DFT results

Task: estimate the transition-state theory on rev-vdW-DF2//r2SCAN+rVV10 (no better than guessing on published processes) result for the initial uptake of bis(cyclopentadienyl)dihydridomolybdenum with no inhibitor on bare Ru(0001) versus amorphous SiO2 with 4.1 OH per nm² (precursor at 10 Pa) (remark: this method missed its lab check on sticking probabilities; first steps on ideal surfaces, not a film's selectivity; one patch of a glass that a learned potential made; the slab has a lower form; this approach missed its lab check on selectivity; uptake on Ru(0001) may be too high; uptake on SiO2 may be too high).
Answer: log10 of the Ru(0001)/SiO₂ uptake rate ratio at 350 °C 6.5